Simulation summary

We ran r2SCAN on Fe2IrPd in P4/mmm (-1.6% biaxial strain in the (001) plane) and found that its magnetic moment is 0.00 Bohr magnetons per atom.

When Ag2MnSnS4 in I-42m is calculated with MS2, the magnetic moment is 0.62 Bohr magnetons per atom.

We ran PBE on hexagonal WReSe4 in #187 and found that its magnetic moment is 0.10 Bohr magnetons per atom.

When CuFeC2O6 in R-3 is calculated with B3LYP, the magnetic moment is 0.50 Bohr magnetons per atom.